Computed values

Formula; Case; Theory; Remark; Si-N bond length (min) [Å]; Length of the longest silicon–nitrogen bond [Å]; Si–Ru bond length to the adsorbate [Å]
bare β-Si3N4(0001); "surface Si atom (bonded to 3 N, and to Ru of the adsorbate; 0.1 Å below the adsorbate-free surface's top heavy atom) beside intact adsorbed RuCp2, coverage 0.67 per nm²"; r2SCAN+rVV10; "the surface is metastable, as it has a lower form; partly dissociated, with a bond stretched by over 18%"; 1.72; 1.80; 2.57